We ran ωB97M-V//r2SCAN+rVV10 on the reaction O-GaEt2* + H2O → O-GaEt(OH)* + C2H6 (co-reactant's ligand exchange; following O-H* + GaEt3 → O-GaEt2* + C2H6; the grafted Ga is bonded to two O of the surface) on amorphous InGaZnO4 with 6.9 OH per nm² (1.16 nm² cell) (remark: not checked against measurements; one patch of a glass that a learned potential made) and found that its ΔE_rxn from the separated reactants to the separated products is -0.84 eV, its E(separated products, best site found) − E(separated reactants) is -1.12 eV, its energy of reaction from isolated reactants to adsorbed products, before any product desorbs is -1.12 eV and its desorption energy of the volatile product is 0.29 eV.